Q: What does r2SCAN+D3(BJ) give for Rb2SrCd2S4 (C2/m)?
A: The lowest optical phonon at the zone centre (negative if imaginary) is 50.35 cm⁻¹, the mean electronic relative permittivity is 4.119 and the long-wavelength refractive index (mean over directions) is 2.030.

Task: estimate the GGA-PBEsol result for Ga2Al2N3P (Cm).
Answer: lowest optical phonon at the zone centre (negative if imaginary) 128.4 cm⁻¹

Task: estimate the PET-MAD-S 1.6 (machine-learned potential) result for Cd2 Cu1 In1 S4 (I$\bar{4}$2m).
Answer: lowest optical phonon at the zone centre (negative if imaginary) 59.94 cm⁻¹, mean lattice thermal conductivity at 300 K 7.004 W/(m K), lattice thermal conductivity across the c axis at 300 K 6.896 W/(m K), lattice thermal conductivity along the c axis at 300 K 7.220 W/(m K) and mean lattice thermal conductivity at 300 K with a single isotope of each element 7.111 W/(m K)

Q: What does PET-MAD-S 1.6 (machine-learned potential) give for SrAg2Al3 (P6/mmm)?
A: The lowest optical phonon at the zone centre (negative if imaginary) is 91.88 cm⁻¹.

Task: estimate the GGA-PBEsol result for F4 Zr1 (Fdd2).
Answer: lowest optical phonon at the zone centre (negative if imaginary) 75.65 cm⁻¹, mean electronic relative permittivity 2.287 and long-wavelength refractive index (mean over directions) 1.512
As measured, F4 Zr1 (phase not stated) has a refractive index of 1.59 (monoclinic).

Task: estimate the GGA-PBEsol result for PdAuCuSn2 (P3m1).
Answer: lowest optical phonon at the zone centre (negative if imaginary) 42.44 cm⁻¹

Task: estimate the GGA-PBEsol result for Ba3 Ca1 (P$\bar{6}$m2).
Answer: lowest optical phonon at the zone centre (negative if imaginary) 23.68 cm⁻¹

Task: estimate the GGA-PBEsol result for Li2BaP2 (I4/mmm).
Answer: lowest optical phonon at the zone centre (negative if imaginary) 101.8 cm⁻¹

Q: What does CHGNet 0.3.0 (machine-learned potential) give for Ga1 Si1 Ti1 (Cmcm)?
A: The lowest optical phonon at the zone centre (negative if imaginary) is 77.22 cm⁻¹.

Q: What does SevenNet-0 (machine-learned potential) give for Ga1 N5 Y4 (Immm) (constrained to the Sc$_4$GaN$_5$ lattice)?
A: The lowest optical phonon at the zone centre (negative if imaginary) is 122.4 cm⁻¹.

Task: estimate the GGA-PBEsol result for Ba1 N2 Pb2 (P$\bar{3}$m1) (constrained to the BaCd$_2$N$_2$ lattice).
Answer: lowest optical phonon at the zone centre (negative if imaginary) 94.07 cm⁻¹

Task: estimate the GGA-PBEsol result for Cs1 Mg2 Rb1 Sb2 (P4mm).
Answer: lowest optical phonon at the zone centre (negative if imaginary) 56.68 cm⁻¹